Computed values

| Formula | Case | Functional | Remark | Result |
|---|---|---|---|---|
| aqueous-phase scission of the gallium–arsenic bond in Ga(OH)2(H2O)-AsH2 (a molecular model for GaAs) by HF | 4 additional explicit waters, etchant concentration 1 mol/L, via initial coordination of the entering group to the metal | LC-ωPBE-D3(BJ)/SMD//B3LYP-D4 | this method missed its lab check; the change with temperature is unreliable; the metal has fewer neighbors than in many solids, so may react far more easily than its film; the metal may hold too few waters; ωB97M-V's barriers on metals are below measured ones | log10 of the Eyring rate constant per bond (s⁻¹) at 80 °C and 1 M etchant 3.2 |
| Zn on Si's site near the interface of amorphous SiO2 on amorphous InGaZnO4 | 1.0 Å into the amorphous SiO2 from interface 1, at a site bonded to 4 O | HSE | one site in one model; one charge is only metastable; includes a wider rearrangement of the stack; involves a charge at which the stack's own anions bond to each other; not converged with the cell's size; this method missed its lab check; includes rebonding | ΔQ between the relaxed geometries of charge states +1 and 0 17.5 amu^½ Å |
| nickel interstitial in amorphous LaAlO3 | q = +2, E_F = E_g/2 above the VBM, average of the lowest-energy sites of all cells | r²SCAN | not checked against measurements; a learned potential made the glass | E_sol (ref. bulk Ni) 1.01 eV; E_sol vs. isolated Ni atom -3.58 eV |
| V atom inserted into amorphous TiB2 | optimized from starting points in the largest free-volume pockets, avg. over sites | r²SCAN | a learned potential made the glass | net Bader charge on V in the relaxed resting position 0.98 e; V Bader volume at the local minimum 10.1 Å³; local moment on the V atom at its resting site 0.2 Bohr magnetons; d_NN of V at its relaxed site 2.08 Å |